Computed values

| compound | method | remark | VBO (ZnGeP2 − CuInS2) [eV] | CBO (ZnGeP2 − CuInS2) [eV] |
|---|---|---|---|---|
| I-42d ZnGeP2 (101) deposited on I-42d CuInS2 (101), coincidence cell 2 | r2SCAN+rVV10 | this method missed its lab check | 0.00 | 1.05 |